Computed values

[DFT-PBEsol] EuCoO3 [Pnma], (100) surface, 10.6 Å film (remark: doubtful): density of states within about 0.2 eV of the Fermi level = 1.266 states/eV per atom, spin polarisation near the Fermi level = 88.51 %, largest spin moment on one atom = 6.224 μB
[r2SCAN+D3(BJ)] BaCa3Ge2 [Pmc21]: calculated band gap = 0.5 eV
[DFT-r2SCAN] SnGeSb4Te8 [C2/m]: mean electron mass = 0.10 m_e
[WC] Li1 Mn1 O2 [Fddd, #70], neutral V(O), 32-atom simulation cell: calculated widest gap near the Fermi level = 0.767 eV, calculated gap between filled and empty levels = 0.767 eV
[HSE12s] MoPd2Au2 [P-3m1], (10-10) surface, 4.8 Å film: calculated band gap = 0.0 eV
[HISS] In [I4/mmm, #139], As(In), 1 of 32 replaced: density of states within about 0.4 eV of the Fermi level = 0.352 states/eV per atom
[DFT-PBEsol] Ag1 Pd1 Sc1(110) surface [I4mm, #107], d_slab = 9.7 Å: work function = 3.9 eV
[HSE12s] Si1 Ti1 Zr1 [I4/mmm, #139]: density of states within about 0.2 eV of the Fermi level = 0.774 states/eV per atom